First-principles data

## transition state for diffusion of H into the TiN(100) surface, the most weakly bound atom of an adsorbed layer of 9.8 H atoms/nm² (7 per cell), with the others left on the surface, between its most stable site up to 2.15 Å deep and that 2.15 to 4.3 Å deep
rev-vdW-DF2 results
largest shift in a host atom's position caused by all hydrogen atoms in the cell: 0.24 Å
host deformation energy E_def (per cell, all H atoms combined): 1.18 eV